First-principles data

formula & case & method & remark & thermodynamic transition level ε(0/-1) referenced to the valence band maximum of monoclinic ZrO$_2$ [eV] \\
\hline
interstitial H near the interface of monoclinic ZrO2(001) on amorphous SiO2 & 6.3 Å into the amorphous SiO2 from interface 1, bonded to 1 O at charge +1, bonded to 1 Si at charge -1 & TASK & one site in one model; a metastable level in HSE06; its depth differs with its charge; the same calculation in HSE06 missed its lab check & 2.52 \\